First-principles data

formula & symmetry & system & experiment & functional & result \\
\hline
SbScSe2Te & R3m & - & - & r2SCAN+D3(BJ)-ATM & directional harmonic mean hole mass ⟨1/m$_h$*⟩⁻¹ 0.449 m_e \\
tetragonal CoFe$_7$Ni$_5$Pd & P4mm, tetragonal & -0.5% biaxial strain in the (001) plane & - & GGA-PBEsol & out-of-plane strain ε$_⊥$ for the (001) orientation 0.567 % \\
Ag2NiSn & Pm & - & - & MACE-MPA-0 (machine-learned potential) & lowest ω$_{opt}$(Γ) (< 0 if imaginary) 41.21 cm^-1 \\
rutile-type F$_2$Zn & - & - & a = 4.73, c = 3.15 Å (C4 (rutile) type), density 4.95 g/cm³ (tetragonal) & GGA-PBE & unit-cell edge length a 4.794 Å; cell length c 3.179 Å; crystallographic density D$_x$ 4.699 g cm⁻³; ⟨d$_{NN}$⟩ 2.062 Å; shortest bond length from F to its first coordination sphere 2.062 Å; longest F bond length in the first coordination shell 2.071 Å \\